Calculated properties

| Compound | Space group | System | Method | Root-mean-square displacement of Ba along one axis at 298 K by r2SCAN with dispersion forces [Å] |
|---|---|---|---|---|
| Cs2Na2BaSb2 | R-3m | element: Ba | r2SCAN+rVV10, harmonic | 0.154 |